First-principles data

amorphous In-Ga oxide (In:Ga = 1:2), O atom (bonded to 3 In and 1 Ga; 3.27 Å from the defect) at an O vacancy (charge +2; the missing O was bonded to 1 In and 2 Ga; nearest metals In at 2.4 Å, Ga at 2.5 Å, Ga at 2.6 Å, Ga at 2.8 Å and Ga at 3.2 Å) by LAK on r2SCAN geometries (remark: such values missed their lab check; a learned potential made the glass; includes a lasting rearrangement of the glass) -> ¹⁷O C_Q -1.23 MHz
amorphous In-Zn-O with In:Zn = 1:5, O atom (bonded to 4 Zn; 3.37 Å from the defect) at an O vacancy (charge 0; the missing O was bonded to 4 Zn; nearest metals Zn at 1.7 Å, Zn at 1.7 Å, Zn at 1.8 Å, Zn at 2.4 Å and Zn at 3.2 Å) by r²SCAN (remark: such values missed their lab check; a learned potential made the glass) -> ¹⁷O C_Q -2.34 MHz, quadrupolar asymmetry 0.77
amorphous In-Ga-O with In:Ga = 3:1, O atom (bonded to 4 In; 2.83 Å from the defect) at interstitial H (charge -1; as H on metal; nearest metals In at 1.9 Å, In at 2.0 Å, Ga at 2.7 Å, In at 3.2 Å and In at 3.2 Å) by LAK on r2SCAN geometries (remark: such values missed their lab check; a learned potential made the glass; usually not the lowest form at this charge; includes a lasting rearrangement of the glass) -> ¹⁷O C_Q -0.85 MHz
amorphous In-Ga-O with In:Ga = 1:5, O atom (bonded to 3 Ga; 2.71 Å from the defect) at an O vacancy (charge +2; the missing O was bonded to 4 Ga; nearest metals Ga at 2.2 Å, Ga at 2.3 Å, Ga at 3.1 Å, Ga at 3.1 Å and Ga at 3.1 Å) by LAK on r2SCAN geometries (remark: such values missed their lab check; a learned potential made the glass; includes a lasting rearrangement of the glass) -> ¹⁷O C_Q 4.32 MHz
amorphous In-Ga-Zn oxide (In:Ga:Zn = 10:1:1), O atom (bonded to 2 In, 1 Ga and 1 Zn; 3.61 Å from the defect) at interstitial H (charge -1; as H on metal; nearest metals Ga at 1.6 Å, In at 2.9 Å, In at 3.1 Å, Zn at 3.2 Å and In at 3.3 Å) by HSE06 on r2SCAN geometries (remark: such values missed their lab check; a learned potential made the glass; the structure isn't a minimum in HSE06; usually not the lowest form at this charge) -> ¹⁷O C_Q 1.48 MHz
amorphous Ga-Zn-O with Ga:Zn = 5:1, O atom (bonded to 2 Ga and 1 Zn; 3.45 Å from the defect) at an O vacancy holding one H (charge -1; as H on metal; the missing O was bonded to 3 Ga; nearest metals Ga at 1.6 Å, Ga at 1.7 Å, Ga at 2.2 Å, Ga at 3.2 Å and Ga at 3.3 Å) by LAK on r2SCAN geometries (remark: such values missed their lab check; a learned potential made the glass; metals trap two of the electrons; the sign means little, as η is near 1) -> ¹⁷O C_Q -4.39 MHz
amorphous Ga-Zn oxide (Ga:Zn = 2:1), O atom (bonded to 2 Ga and 1 Zn; 2.89 Å from the defect) at an O vacancy (charge 0; the missing O was bonded to 2 Ga and 1 Zn; nearest metals Ga at 1.5 Å, Ga at 1.6 Å, Zn at 2.4 Å, Zn at 3.1 Å and Ga at 3.2 Å) by r²SCAN (remark: such values missed their lab check; a learned potential made the glass) -> ¹⁷O C_Q 4.87 MHz, quadrupolar asymmetry 0.53
amorphous In-Ga oxide (In:Ga = 2:1), O atom (bonded to 3 In and 1 Ga; 2.90 Å from the defect) at an O vacancy holding one H (charge +1; as H on metal; the missing O was bonded to 2 In and 1 Ga; nearest metals Ga at 1.9 Å, In at 2.1 Å, In at 2.7 Å, In at 3.3 Å and In at 3.5 Å) by r²SCAN (remark: such values missed their lab check; a learned potential made the glass; the sign means little, as η is near 1) -> ¹⁷O C_Q -1.32 MHz, quadrupolar asymmetry 0.91
amorphous mixed oxide of indium, gallium and zinc in the atomic proportions 5:1:3, O atom (bonded to 1 Ga and 2 Zn at 1.82 to 2.10 Å), non-defective cell, melt-quench realization 5 by LAK on r2SCAN geometries (remark: such values missed their lab check; a learned potential made the glass) -> ¹⁷O C_Q 2.12 MHz
amorphous mixed oxide of indium, gallium and zinc in the atomic proportions 1:4:1, O atom (bonded to 2 Ga and 1 Zn at 1.81 to 2.05 Å), non-defective cell, melt-quench realization 8 by r2SCAN with semicore states (remark: such values missed their lab check; a learned potential made the glass) -> ¹⁷O C_Q 4.91 MHz
amorphous In₂O₃, O atom (bonded to 4 In; 3.66 Å from the defect) at interstitial H (charge -1; as a hydroxyl; nearest metals In at 2.3 Å, In at 2.7 Å, In at 2.7 Å, In at 2.8 Å and In at 3.1 Å) by HSE06 on r2SCAN geometries (remark: such values missed their lab check; a learned potential made the glass; it may ionize in a larger cell; metals trap two of the electrons, and in HSE06 such forms are almost never as stable as charge +1; includes a lasting rearrangement of the glass) -> ¹⁷O C_Q -3.20 MHz
amorphous mixed oxide of indium, gallium and zinc in the atomic proportions 4:1:1, O atom (bonded to 3 In; 3.81 Å from the defect) at interstitial H (charge -1; as H on metal; nearest metals In at 1.8 Å, In at 2.1 Å, Zn at 3.0 Å, In at 3.1 Å and In at 3.4 Å) by r²SCAN (remark: such values missed their lab check; a learned potential made the glass; usually not the lowest form at this charge) -> ¹⁷O C_Q 3.41 MHz, quadrupolar asymmetry 0.56
amorphous mixed oxide of indium, gallium and zinc in the atomic proportions 1:1:2, O atom (bonded to 2 In and 1 Ga; 3.06 Å from the defect) at interstitial H (charge -1; as H on metal; nearest metals Zn at 1.7 Å, In at 2.0 Å, In at 2.8 Å, Zn at 3.1 Å and Ga at 3.4 Å) by LAK on r2SCAN geometries (remark: such values missed their lab check; a learned potential made the glass; usually not the lowest form at this charge) -> ¹⁷O C_Q 4.77 MHz
amorphous In-Zn-O with In:Zn = 1:1, O atom (bonded to 2 In and 2 Zn; 3.81 Å from the defect) (the lower in coupling of 2 such) at interstitial H (charge -1; as a hydroxyl; nearest metals In at 2.6 Å, In at 2.7 Å, In at 3.2 Å, In at 3.2 Å and In at 3.4 Å) by r²SCAN (remark: such values missed their lab check; a learned potential made the glass; it may ionize in a larger cell; metals trap two of the electrons, and in HSE06 such forms are almost never as stable as charge +1) -> ¹⁷O C_Q -3.30 MHz, quadrupolar asymmetry 0.41
amorphous In-Ga-Zn oxide (In:Ga:Zn = 2:1:2), O atom (bonded to 2 In and 1 Zn; 3.71 Å from the defect) at two interstitial H from a split H2 (charge 0; as one H on metal and a hydroxyl; the metals nearest to either H are Zn at 1.6 Å, In at 2.7 Å, In at 2.8 Å, Zn at 2.8 Å and In at 3.1 Å) by LAK on r2SCAN geometries (remark: such values missed their lab check; a learned potential made the glass; the sign means little, as η is near 1) -> ¹⁷O C_Q 4.37 MHz
amorphous mixed oxide of indium, gallium and zinc in the atomic proportions 2:1:1, O atom (bonded to 1 Ga and 2 Zn; to 2 Ga and 2 Zn without the defect; 2.79 Å from the defect) at an O vacancy (charge 0; the missing O was bonded to 1 In, 2 Ga and 1 Zn; nearest metals Ga at 1.6 Å, Ga at 1.6 Å, In at 2.2 Å, Zn at 2.4 Å and In at 3.7 Å) by r²SCAN (remark: such values missed their lab check; a learned potential made the glass) -> ¹⁷O C_Q -3.57 MHz, quadrupolar asymmetry 0.34
amorphous In-Zn-O with In:Zn = 2:1, O atom (bonded to 2 In and 2 Zn; 2.84 Å from the defect) at interstitial H (charge -1; as H on metal; nearest metals In at 1.9 Å, In at 2.0 Å, In at 2.2 Å, In at 3.0 Å and Zn at 3.3 Å) by r²SCAN (remark: such values missed their lab check; a learned potential made the glass; usually not the lowest form at this charge; includes a lasting rearrangement of the glass) -> ¹⁷O C_Q 1.89 MHz, quadrupolar asymmetry 0.74
amorphous In-Ga-Zn oxide (In:Ga:Zn = 2:1:3), O atom (bonded to 1 In, 1 Ga and 2 Zn at 1.85 to 2.26 Å), defect-free, quenched sample 6 by LAK on r2SCAN geometries (remark: such values missed their lab check; a learned potential made the glass; the sign means little, as η is near 1) -> ¹⁷O C_Q 2.02 MHz
amorphous In-Ga-Zn oxide (In:Ga:Zn = 3:1:2), O atom (bonded to 2 In and 1 Ga; 3.33 Å from the defect) at an O vacancy with one H 2.8 Å away (charge -1; as H on metal; the missing O was bonded to 1 In, 1 Ga and 2 Zn; the metals nearest to the vacant site are Ga at 1.5 Å, In at 1.8 Å, Zn at 2.7 Å, Zn at 2.9 Å and Zn at 3.0 Å) by HSE06 on r2SCAN geometries (remark: such values missed their lab check; a learned potential made the glass; it may ionize in a larger cell; metals trap two of the electrons, and in HSE06 such forms are almost never as stable as charge +1) -> ¹⁷O C_Q 5.12 MHz
InGaZnO₄ quenched into the amorphous state at 3 K ps⁻¹, O atom (bonded to 2 Ga and 1 Zn; 3.85 Å from the defect) at interstitial H (charge -1; as a hydroxyl; nearest metals Ga at 2.4 Å, Zn at 2.4 Å, In at 2.5 Å, In at 2.8 Å and Ga at 3.3 Å) by LAK on r2SCAN geometries (remark: such values missed their lab check; a learned potential made the glass; it may ionize in a larger cell; metals trap two of the electrons, and in HSE06 such forms are almost never as stable as charge +1; includes a lasting rearrangement of the glass; the sign means little, as η is near 1) -> ¹⁷O C_Q -5.05 MHz
amorphous Ga-Zn-O with Ga:Zn = 1:1, O atom (bonded to 2 Ga and 1 Zn; 3.68 Å from the defect) at interstitial H (charge -1; as a hydroxyl; nearest metals Zn at 2.4 Å, Ga at 2.4 Å, Zn at 2.4 Å, Zn at 2.6 Å and Ga at 3.2 Å) by r²SCAN (remark: such values missed their lab check; a learned potential made the glass; metals trap two of the electrons; includes a lasting rearrangement of the glass) -> ¹⁷O C_Q 4.80 MHz, quadrupolar asymmetry 0.74
amorphous In-Zn oxide (In:Zn = 1:2), O atom (bonded to 1 In and 3 Zn; 2.61 Å from the defect) at an O vacancy holding one H (charge +1; as H on metal; the missing O was bonded to 1 In and 3 Zn; nearest metals Zn at 1.9 Å, Zn at 2.0 Å, In at 2.3 Å, Zn at 2.6 Å and Zn at 3.4 Å) by LAK on r2SCAN geometries (remark: such values missed their lab check; a learned potential made the glass) -> ¹⁷O C_Q 1.74 MHz
amorphous In-Ga-O with In:Ga = 1:1, O atom (bonded to 4 Ga at 1.89 to 2.17 Å), non-defective cell, melt-quench realization 5 by r2SCAN with semicore states (remark: such values missed their lab check; a learned potential made the glass) -> ¹⁷O C_Q 3.05 MHz
amorphous mixed oxide of indium, gallium and zinc in the atomic proportions 1:3:6, O atom (bonded to 2 Ga and 2 Zn; 3.23 Å from the defect) at an O vacancy holding one H (charge +1; as H on metal; the missing O was bonded to 4 Zn; nearest metals Zn at 1.8 Å, Zn at 2.1 Å, Zn at 2.7 Å, Zn at 2.8 Å and Ga at 3.5 Å) by LAK on r2SCAN geometries (remark: such values missed their lab check; a learned potential made the glass) -> ¹⁷O C_Q 3.18 MHz